* 4H-SiC (P6₃mc), phosphorus replacing carbon (P_C), 4H polytype, quasi-cubic (k) C site, charge +1, no free-carrier scattering, 1e20 defects/cm³, 300 K, relaxation-time approximation: PBEsol (partly with r²SCAN force constants) + T-matrix and Boltzmann transport (remark: the same calculation in r2SCAN missed its lab check on dopants that give free carriers; the defect's scattering is probably a little low) frequency below which phonons contribute 50% of κ_L 3.7 THz, phonon mean free path at 50% cumulative thermal conductivity 1100 nm